Calculated properties

Task: estimate the HSE06 hybrid DFT result for MgFeSi2N4 (Pc, no. 7).
Answer: computed minimum direct band gap 3.53 eV

Q: What does r2SCAN meta-GGA give for hexagonal MgZn<sub>3</sub> (P6<sub>3</sub>/mmc)?
A: The net magnetic moment μ is 0.0 Bohr magnetons per atom.

Q: What does HSE06 hybrid DFT give for rhombohedral B<sub>14</sub>O (R3m)?
A: The computed energy band gap is 2.6 eV.

Task: estimate the DFT (PBEsol) result for tetragonal Zr<sub>2</sub>Te (P4/nmm).
Answer: net magnetic moment μ 0.0 Bohr magnetons per atom

Task: estimate the r2SCAN meta-GGA result for the orthorhombic HfAl<sub>2</sub> (310) surface (Cmmm).
Answer: workfunction 4.1 eV

Task: estimate the HSE06 hybrid DFT result for monoclinic Cr<sub>3</sub>Nb<sub>9</sub>S<sub>16</sub> (C2/m).
Answer: computed minimum direct band gap 0.56 eV

Task: estimate the r2SCAN meta-GGA result for trigonal Ho<sub>6</sub>Ni<sub>13</sub>Ga<sub>3</sub> (P-3m1) (remark: 4f levels left out).
Answer: computed energy band gap 0.0 eV

Task: estimate the r2SCAN meta-GGA result for the tetragonal Mg<sub>8</sub>PtCd<sub>7</sub>Sn<sub>16</sub>P<sub>32</sub> (311) surface (P-4) (remark: may be polar).
Answer: surface energy σ 0.8 J/m²

Task: estimate the r2SCAN meta-GGA result for the rhombohedral Li<sub>6</sub>CuAl<sub>2</sub> (22-43) surface (R-3m).
Answer: surface energy σ 0.7 J/m²

Task: estimate the evGW0 result for orthorhombic Sr<sub>3</sub>B<sub>2</sub>N<sub>4</sub> (Cmmm).
Answer: computed energy band gap 4.0 eV

Q: What does r2SCAN+rVV10 give for monoclinic MnGeF<sub>8</sub> (C2/m)?
A: The calculated density is 4.09 g/cc and the cohesive energy E<sub>c</sub> is 4.03 eV per atom.

Task: estimate the r2SCAN+rVV10 result for tetragonal Ni<sub>11</sub>Ge<sub>3</sub>S<sub>2</sub> (I4/mmm) (remark: the magnetic order is undecided).
Answer: net magnetic moment μ 0.0 Bohr magnetons per atom